Compound  Space group  Functional  Remark  m_e* [m_0]
Hf2N2S  P6_3/mmc  TASK  -  0.43
beryllium silver vanadium oxide BeAgVO4  I-4  mBJ  -  4.46
HgAt2  P4_2/nmc  r2SCAN+D3(BJ)  -  0.10
ZnSiS3  R-3  DFT-PBEsol  -  0.47
ordered AlSI0.25Cl0.25Br0.5  P1  r2SCAN+D4  -  0.57
ZrCdCu2S2Se2  Fmm2  WC  -  0.73
Y3LaO4F4  I4mm  DFT-PBEsol  -  1.57
In2HfO5  Cmcm  DFT-HSE06  -  0.35
magnesium platinum oxide Mg2PtO4  Cmmm  DFT-r2SCAN  doubtful  0.74
YSbO4  P21/c  r2SCAN+D3(BJ)  -  0.44
RbCsSiH6  F-43m  OFR2  -  0.45
Cu2MgGeSe4  I-42m  DFT-r2SCAN  -  0.09
Fr2Na3I3Cl2  Cm  DFT-PBEsol  -  0.31
LaSrNO  R3m  DFT-PBEsol  -  0.61
lanthanum scandium sulfide La3ScS6  P3m1  DFT-r2SCAN  -  1.87
HgSbO2F  P2_1/m  DFT (LDA)  -  1.11
SnCs2Br2Cl2I2  Fmmm  DFT-r2SCAN  -  0.41
barium cadmium aluminum oxide Ba2CdAl2O6  C2/m  DFT-PBEsol  -  0.34
potassium calcium hafnium sulfide K2CaHfS4  P2/m  sX-LDA  -  0.51
HgZnCuBTe4  I-4  DFT-PBEsol  -  0.06
half-Heusler PdZrGe  F-43m  AM05  -  0.68
Al2TeSe4  I4/m  mBJ  -  0.82
strontium hafnium lead oxide Sr3Hf2PbO9  P-3m1  DFT-r2SCAN  -  0.53
potassium aluminum selenide KAlSe2  R-3m  BEEF-vdW  -  0.17
LuLa3N2Se2F2  Cm  DFT-PBEsol  -  0.58
In2Ga2TeS5  Cm  PBEsol+D3(BJ)  -  0.17
La2Se2HF  P-6m2  DFT (LDA)  -  0.39
ordered Mo0.5W0.5O3  Cmm2  r2SCAN+rVV10  doubtful  0.44
Mg2CdZnO4  P3m1  DFT-r2SCAN  -  0.29
ordered Ga2Se2.5S0.5  Cm  HSE06+D3(BJ)  -  0.17
ordered In0.25Ga0.75P0.75Sb0.25  P3m1  DFT-HSE06  -  0.17
barium tin sulfide Ba3SnS4  Pmm2  DFT-r2SCAN  -  0.69